DFT results

When low-density amorphous InGaZnO4 (5.53 g/cm³) with one O atom replaced by F (at an O site originally bonded to Ga at 1.87 Å, In at 2.11 Å, In at 2.24 Å, In at 2.42 Å) is calculated with HISS (remark: a learned potential made the glass; not checked against measurements; one site in one model; includes a lasting rearrangement of the glass), the (1−/1+) thermodynamic transition level below the conduction band edge is -0.63 eV.